Calculated properties

With r²SCAN, we obtain for the (210) facet of CdZnTe2 in P-4m2 a surface energy σ of 0.37 J m⁻².
Calculations on YCu2O4 in C2/c with r2SCAN+U yield a maximum on-site magnetic moment of 0.64 μB, a net magnetization of 0.00 T and a min(E_non-FM) − EFM of -2 meV per magnetic atom.